Calculated properties

Calculations on the band of the symmetric C-H stretch of CH3 bonded to C (2 modes per cell) at the reacting site after the step ZnEt2 → ZnEt* + Et* on clean Ru(0001) surface (A_cell = 1.0 nm²) with r2SCAN+rVV10 (remark: such values missed their lab check in r2SCAN+rVV10; the product may have lower forms) yield a harmonic wavenumber of the band's lowest mode of 2981 cm-1 and a harmonic wavenumber of the band's highest mode of 2992 cm-1.

With r2SCAN+rVV10, we obtain for the band of the symmetric C-H stretch of CH2 bonded to C and N (mixed with the symmetric C-H stretch of CH3 bonded to C; 2 modes per cell) at the reacting site after the step O-SiMe3* + SiH2(NEt2)2 → O-SiH2(NEt2)* + SiMe3(NEt2) (earlier: SiMe3(NMe2) binds at O-H and loses NMe2 as HNMe2) on α-cristobalite SiO2(101) surface with 4.9 single silanol groups per nm² (A_cell = 1.6 nm²) (remark: such values missed their lab check in r2SCAN+rVV10; the product may have lower forms) a harmonic wavenumber of the band's lowest mode of 2994 cm-1 and a harmonic wavenumber of the band's highest mode of 3025 cm-1.

With r2SCAN+rVV10, we obtain for the band of the Si-Ge stretch of GeH3 bonded to Si (mixed with the motion of the slab's own bonds; 2 modes per cell) at the reacting site after the step Ge2H6(g) → GeH3* + GeH3* (at an adatom and the nearest rest atom (bare Si and bare Si)) on clean adatom-bearing Si(111)-2×2 (A_cell = 1.5 nm²) (remark: the product may have lower forms; less sure, as it couples to atoms that were held) a harmonic wavenumber of the band's lowest mode of 404 cm-1 and a harmonic wavenumber of the band's highest mode of 435 cm-1.

With r2SCAN+rVV10, we obtain for the band of the antisymmetric C-H stretch of CH3 bonded to C (2 modes per cell) at the reacting site after the step N-H* + Ru(EtCp)(dmpd) → N-Ru(EtCp)* + Hdmpd (dmpd = 2,4-dimethylpentadienyl) on (0001) surface of β-Si3N4 bearing 6.0 NH2 and 6.0 NH per square nanometer (A_cell = 1.5 nm²) (remark: such values missed their lab check in r2SCAN+rVV10; the product may have lower forms) a harmonic wavenumber of the band's lowest mode of 3082 cm-1, a harmonic wavenumber of the band's highest mode of 3100 cm-1, a harmonic wavenumber (as seen by a field normal to the surface) of 3099 cm-1 and a harmonic wavenumber (as seen by a field parallel to the surface) of 3083 cm-1.